## an SnS-type monolayer of SnSe, at -1% biaxial strain, uniform polarization reversal at fixed lattice, s is the path length over all atoms
r²SCAN+rVV10 results
remark: not checked against measurements
energy difference ΔE from the initial state, evaluated at s = 0.09 Å: 6.6 meV per 4-atom cell
energy difference ΔE from the initial state, evaluated at s = 0.17 Å: 23.0 meV per 4-atom cell
energy difference ΔE from the initial state, evaluated at s = 0.27 Å: 44.4 meV per 4-atom cell
energy difference ΔE from the initial state, evaluated at s = 0.37 Å: 51.6 meV per 4-atom cell
energy difference ΔE from the initial state, evaluated at s = 0.45 Å: 51.0 meV per 4-atom cell